Crystal & Symmetry & Case & expt. & Functional & Remark & Heat of formation [eV atom⁻¹] \\
\hline
monoclinic PtVSe3Te & Pm, #6 & 2D sheet, 1-layer-thick film & - & optB86b-vdW & doubtful: it includes the strain energy of another functional's geometry & -0.36 \\
orthorhombic Sn3Pd2Ni6Sb & Pmm2, #25 & - & - & r2SCAN & - & -0.12 \\
K2AlGaSe4 & C2 & - & - & SCAN+rVV10 & - & -1.16 \\
hexagonal Zr5HfN6 & P-62m, #189 & - & - & PBEsol & - & -1.62 \\
CaYS2 & P63/mmc & - & - & r²SCAN+D3(BJ)-ATM & - & -2.40 \\
orthorhombic BiAu & Fddd, #70 & - & - & PET-MAD-S 1.6 (machine-learned potential) & - & 0.04 \\
AgAl3As2Se2 & P-4m2 & - & - & LDA & - & -0.53 \\
monoclinic TiZrHfTeSe5 & Cm, #8 & - & - & SevenNet-0 (machine-learned potential) & doubtful: it includes the strain energy of another functional's geometry & -1.19 \\
orthorhombic HgZn2Co3Zr3 & Amm2, #38 & - & - & PBEsol & - & -0.30 \\
orthorhombic PtLaSiGe & Amm2, #38 & - & - & PBEsol & - & -1.03 \\
Hf4TiN5 & I4/m & - & - & HSE06 & doubtful: it includes the strain energy of another functional's geometry & -1.76 \\
hexagonal Ni7Pd3 & P-6m2, #187 & - & - & PBEsol & - & 0.11 \\
tetragonal Ga2LiSc2 & P4/mbm, #127 & - & - & r2SCAN & - & -0.51 \\
CaTl3 & Pm-3m & - & - & MACE-MPA-0 (machine-learned potential) & - & -0.25 \\
monoclinic BaH2O7Br2 & C2/c, #15 & - & formation enthalpy -243.84 kcal/mol (298 K) & LDA & doubtful: it includes the strain energy of another functional's geometry & -1.12 \\
trigonal InAl5Sb6 & P31m, #157 & - & - & r2SCAN & - & -0.24 \\